- bare amorphous InGaZnO4, C atom (in C5HF6O2; bonded to 3 F and C; one of 2 alike) of reacted hexafluoroacetylacetone (enol) (split into C5HF6O2 (on In and Zn) and H (on O)), coverage 0.86 per nm²: r2SCAN ΔSCF on r2SCAN+rVV10 geometries (remark: not checked against measurements; one small patch, and a learned potential made the glass; other products may be lower) initial-state part of the C 1s shift (relative to C bonded to 3 F and C in gaseous Hhfac, a mean over 2 such atoms) 0.32 eV
- SiO2(101) (α-cristobalite, single SiOH: 4.9 nm⁻²), C atom (in C5H14OSbSeSi; bonded to 3 H and Si; one of 3 alike) of the adsorbed product of the step O-Sb(OEt)2* + Se(SiMe3)2 → O-Sb(OEt)(Se(SiMe3))* + SiMe3(OEt) (earlier: Sb(OEt)3 binds at O-H and loses OEt as EtOH), coverage = 0.61/nm2: r2SCAN ΔSCF on r2SCAN+rVV10 geometries (remark: not checked against measurements; the product may have lower forms) initial-state part of the C 1s shift (relative to C bonded to 3 H and Si in gaseous Se(SiMe3)2) 0.50 eV